DFT results

At the DD-r²SCANH with spin-orbit coupling level, W2LuCsO8 (P-3m1, trigonal) shows a calculated band gap of 8.33 eV.

At the r²SCAN level, Lu3As5O12(11-20) surface (R3, rhombohedral) (same facet, different termination) (remark: may be polar) shows a surface energy of 0.84 J/m².

According to HSE06, SnTi16Sr15O48 (Fmm2, orthorhombic) has a volume of 11.9 Å³ per atom.

At the HSE06 level, SiC2 (P41212, tetragonal) shows an energy of formation of 0.23 eV per atom.